formula; space group; case; method; result
CaCuZn₂; R3m; -; HSE06; "D(E) averaged from about 0.2 eV below to about 0.2 eV above EF 0.405 states/eV per atom; Fermi velocity averaged over the Fermi surface 8.225 10⁵ m/s"
Cu₂HgGeTe₂SSe; Cm; +2.4% uniaxial strain along [001]; LDA; "D(E) averaged from about 0.2 eV below to about 0.2 eV above EF 0.094 states/eV per atom; elastic strain energy 3.001 meV atom⁻¹; axial stress under uniaxial loading (tensile positive) 1.732 GPa"